Computed values

We ran r2SCAN on CaTiIr in P4/nmm and found that its Ti 3d orbital occupancy per atom is 2.9, its EF-referenced center of mass of the occupied Ti 3d partial DOS is -2.47 eV, its Ir 5d orbital occupancy per atom is 8.2 and its EF-referenced center of mass of the occupied Ir 5d partial DOS is -3.06 eV. We ran r2SCAN+U on Na2Li2NiF6 in P-31m and found that its Ni 3d orbital occupancy per atom is 8.1, its centre of gravity of the occupied Ni 3d states with respect to the top of the valence band is -1.34 eV, its F 2p orbital occupancy per atom is 5.8 and its centre of gravity of the occupied F 2p states with respect to the top of the valence band is -2.45 eV. We ran r2SCAN+U on MnSnO3 in R3c and found that its Mn 3d orbital occupancy per atom is 5.2, its centre of gravity of the occupied Mn 3d states with respect to the top of the valence band is -2.17 eV, its Sn 5s orbital occupancy per atom is 0.6, its centre of gravity of the occupied Sn 5s states with respect to the top of the valence band is -7.54 eV, its Sn 5p orbital occupancy per atom is 0.9 and its centre of gravity of the occupied Sn 5p states with respect to the top of the valence band is -5.09 eV. When C13H7ClF3NO2S in P-1 is calculated with r2SCAN+rVV10, the N 2p orbital occupancy per atom is 1.9, the centre of gravity of the occupied N 2p states with respect to the top of the valence band is -7.97 eV, the S 3p orbital occupancy per atom is 3.8, the centre of gravity of the occupied S 3p states with respect to the top of the valence band is -2.68 eV, the Cl 3p orbital occupancy per atom is 5.1 and the centre of gravity of the occupied Cl 3p states with respect to the top of the valence band is -2.91 eV. When RuPdAs6 in C2/m is calculated with r2SCAN, the As 4p orbital occupancy per atom is 3.3 and the EF-referenced center of mass of the occupied As 4p partial DOS is -3.76 eV. When C20H10Br2O5 in Cc is calculated with r2SCAN+rVV10, the Br 4p orbital occupancy per atom is 5.0 and the centre of gravity of the occupied Br 4p states with respect to the top of the valence band is -3.02 eV. When Sr2Pd3In5 in Cmc21 is calculated with r2SCAN, the Pd 4d orbital occupancy per atom is 9.4, the EF-referenced center of mass of the occupied Pd 4d partial DOS is -3.01 eV, the In 5s orbital occupancy per atom is 1.3, the EF-referenced center of mass of the occupied In 5s partial DOS is -5.41 eV, the In 5p orbital occupancy per atom is 2.1 and the EF-referenced center of mass of the occupied In 5p partial DOS is -2.53 eV. We ran r2SCAN+rVV10 on Tl2Pb3UTe6 in C2/m and found that its U 6d orbital occupancy per atom is 2.4, its U 5f orbital occupancy per atom is 2.9, its centre of gravity of the occupied U 5f states with respect to the top of the valence band is -0.72 eV, its Te 5s orbital occupancy per atom is 1.7, its centre of gravity of the occupied Te 5s states with respect to the top of the valence band is -10.70 eV and its Te 5p orbital occupancy per atom is 4.3. When CsKIn2I8 in R-3 is calculated with r2SCAN+rVV10, the Cs 5p orbital occupancy per atom is 6.0, the centre of gravity of the occupied Cs 5p states with respect to the top of the valence band is -7.30 eV, the K 3p orbital occupancy per atom is 6.0, the centre of gravity of the occupied K 3p states with respect to the top of the valence band is -12.74 eV, the In 5s orbital occupancy per atom is 1.0 and the centre of gravity of the occupied In 5s states with respect to the top of the valence band is -5.53 eV. We ran r2SCAN+rVV10 on CsAg2P2Se6 in P-1 and found that its Cs 5p orbital occupancy per atom is 6.0, its EF-referenced center of mass of the occupied Cs 5p partial DOS is -8.16 eV, its Ag 4d orbital occupancy per atom is 9.8, its EF-referenced center of mass of the occupied Ag 4d partial DOS is -3.81 eV, its P 3p orbital occupancy per atom is 3.0 and its Se 4p orbital occupancy per atom is 4.5. We ran r2SCAN on AuSc2NpO8 in C2/m and found that its Au 5d orbital occupancy per atom is 8.7, its centre of gravity of the occupied Au 5d states with respect to the top of the valence band is -3.60 eV, its Sc 3d orbital occupancy per atom is 1.1, its centre of gravity of the occupied Sc 3d states with respect to the top of the valence band is -2.90 eV, its Np 6d orbital occupancy per atom is 1.7 and its centre of gravity of the occupied Np 6d states with respect to the top of the valence band is -4.22 eV. When CuNbS3 in Cmcm is calculated with r2SCAN, the Cu 3d orbital occupancy per atom is 9.7, the EF-referenced center of mass of the occupied Cu 3d partial DOS is -2.22 eV, the Nb 4d orbital occupancy per atom is 3.9, the S 3p orbital occupancy per atom is 4.5 and the EF-referenced center of mass of the occupied S 3p partial DOS is -4.13 eV.